{"formula": "MgNi2Si2", "sg": "I4/mmm, tetragonal", "xc": "DFT (LDA)", "remark": "doubtful: it includes the strain energy of another functional's geometry", "formation energy [eV per atom]": -0.46}
{"formula": "ScSbSe2Te", "sg": "Cm, monoclinic", "case": "2D sheet, 1 layer", "xc": "DFT (LDA)", "remark": "doubtful: it includes the strain energy of another functional's geometry", "formation energy [eV per atom]": -0.86}
{"formula": "Cu6Zn", "sg": "R-3", "xc": "PET-MAD-S 1.6 (machine-learned potential)", "formation energy [eV per atom]": -0.05}
{"formula": "LaNiCu2", "sg": "P-1, triclinic", "xc": "DFT (LDA)", "remark": "doubtful: it includes the strain energy of another functional's geometry", "formation energy [eV per atom]": -0.18}
{"formula": "SnGeS2Se2", "sg": "P2_1/m, monoclinic", "case": "2D sheet, 1 layer", "xc": "rVV10", "formation energy [eV per atom]": -0.16}
{"formula": "Hf2TaCo4Ge2Si2", "sg": "Imm2", "xc": "r²SCAN+rVV10", "remark": "doubtful: it includes the strain energy of another functional's geometry", "formation energy [eV per atom]": -0.62}
{"formula": "SrCa2In2As4", "sg": "C2/m", "xc": "DFT-r2SCAN", "formation energy [eV per atom]": -0.99}
{"formula": "Ti6CSb2", "sg": "Fm-3m, cubic", "xc": "DFT-PBEsol", "formation energy [eV per atom]": -0.56}
{"formula": "InGa4P4As", "sg": "R3m", "xc": "DFT-PBEsol", "formation energy [eV per atom]": -0.33}
{"formula": "BeAg2SiSe4", "sg": "I-4", "xc": "PET-OMat-S (machine-learned potential)", "formation energy [eV per atom]": -0.40}
{"formula": "VRuIrGa", "sg": "F-43m, cubic", "xc": "DFT-r2SCAN", "formation energy [eV per atom]": -0.53}
{"formula": "Y6AsBi2Sb3", "sg": "C2, monoclinic", "xc": "DFT-PBEsol", "formation energy [eV per atom]": -1.18}
{"formula": "V3Se4", "sg": "C2/m, monoclinic", "xc": "DFT (LDA)", "remark": "doubtful: it includes the strain energy of another functional's geometry", "formation energy [eV per atom]": -0.74}
{"formula": "In5N2As2Sb", "sg": "R3m, rhombohedral", "xc": "PET-OMAD-S (machine-learned potential)", "formation energy [eV per atom]": 0.15}
{"formula": "Ta6PdPt", "sg": "Pm-3, cubic", "xc": "MACE-MPA-0 (machine-learned potential)", "formation energy [eV per atom]": -0.31}
{"formula": "ZrTaCo4", "sg": "F-43m, cubic", "xc": "DFT-HSE06", "remark": "doubtful: it includes the strain energy of another functional's geometry", "formation energy [eV per atom]": 0.08}
{"formula": "ordered Ba0.5Ca0.5As", "sg": "P-6m2, hexagonal", "xc": "DFT-HSE06", "formation energy [eV per atom]": -1.22}
{"formula": "PtTa2Se6", "sg": "C2/m, monoclinic", "xc": "optPBE-vdW", "remark": "doubtful: it includes the strain energy of another functional's geometry", "formation energy [eV per atom]": -0.66}
{"formula": "CaIrO3", "sg": "Cmcm, orthorhombic", "xc": "optB88-vdW", "remark": "doubtful", "formation energy [eV per atom]": -2.08}
{"formula": "Pt2NiAg", "sg": "P4/mmm, tetragonal", "xc": "DFT-PBEsol", "formation energy [eV per atom]": -0.02}
{"formula": "BaSrSn4O6", "sg": "Amm2", "xc": "MACE-MPA-0 (machine-learned potential)", "formation energy [eV per atom]": -1.95}
{"formula": "Ni7Cu2", "sg": "P-31m, trigonal", "xc": "SevenNet-l3i5 (machine-learned potential)", "formation energy [eV per atom]": 0.00}
{"formula": "HfZr3Rh4Cu4Zn4", "sg": "I222, orthorhombic", "xc": "DFT-PBEsol", "formation energy [eV per atom]": -0.43}
{"formula": "La2STe2", "sg": "Cmc2_1, orthorhombic", "xc": "DFT-r2SCAN", "formation energy [eV per atom]": -2.09}
{"formula": "CaZrV2O8", "sg": "I-4m2", "xc": "DFT-r2SCAN", "formation energy [eV per atom]": -3.07}
{"formula": "BaCaAg2TeSF2", "sg": "Imm2", "xc": "PBEsol+D3(BJ)", "remark": "doubtful: it includes the strain energy of another functional's geometry", "formation energy [eV per atom]": -2.11}
{"formula": "MnP-type WP", "xc": "DFT-r2SCAN", "formation energy [eV per atom]": -0.39}
{"formula": "CsRb2Ag3Sb2", "sg": "R-3m", "xc": "PBEsol+D3(BJ)", "remark": "doubtful: it includes the strain energy of another functional's geometry", "formation energy [eV per atom]": -0.24}
{"formula": "Ir4Bi3AsS4", "sg": "R3, rhombohedral", "xc": "DFT-HSE06", "formation energy [eV per atom]": -0.46}
{"formula": "CoGa2", "sg": "P4/mmm, tetragonal", "xc": "DFT-PBEsol", "formation energy [eV per atom]": -0.31}
{"formula": "LaPd4In2", "sg": "I4/mmm, tetragonal", "xc": "DFT (LDA)", "remark": "doubtful: it includes the strain energy of another functional's geometry", "formation energy [eV per atom]": -0.68}
{"formula": "ZrHfS3Te", "sg": "Cm, monoclinic", "xc": "HSE06+D3(BJ)", "remark": "doubtful: it includes the strain energy of another functional's geometry", "formation energy [eV per atom]": -1.61}